First-principles data

At the r²SCAN level, pyrite-type MnSe2 (Pa-3, no. 205) shows a max. atomic moment of 4.35 μB, a magnetisation μ0M of 0.00 T and a FM stabilisation energy against the most favourable competing order of -103 meV per magnetic atom. Experimentally, MnSe2 (Pa-3) has an ordered moment of 5 μB (cubic, for Mn, 4.2 K). Experimentally, MnSe2 (P-3m1) has a saturation moment per atom of 1.3 μB (monolayer, film, approximate, MBE-grown on GaSe-seeded GaAs).